Calculated properties

Compound	Space group	Case	Functional	Remark	Computed electronic band gap [eV]
Ca3GaAs3	Pnma, #62	-	HSE06 hybrid DFT	-	1.00
Pt2Se3	C2/m, #12	-	HSE06 hybrid DFT	-	0.00
Tl3YS3	P21/m, #11	-	HSE06 hybrid DFT	-	1.88
B16As8P7N	I-4	-	r2SCANh	-	1.76
SiAs4Se8	P-1, #2	-	HSE06 hybrid DFT	-	1.74
Sn2O3	R-3	-	HSE06 hybrid DFT	-	3.47
Nd3SbTe2	Immm	-	r2SCAN meta-GGA	4f levels left out	0.00
Ba4Nb2WO12	R3m	start: r²SCAN	GW (G₀W₀@r2SCAN)	-	4.55
Ru5ZnGe4	P4/mmm, #123	-	r2SCAN meta-GGA	-	0.00
SrGe4O9	P321, #150	-	r2SCAN meta-GGA	-	4.05
SbPO4 (antimony phosphate)	P21/m, #11	-	DD-r2SCANH with spin-orbit coupling	-	6.71
Ga3W(NO2)4(NO3)16	P1	-	HSE06 hybrid DFT	-	1.79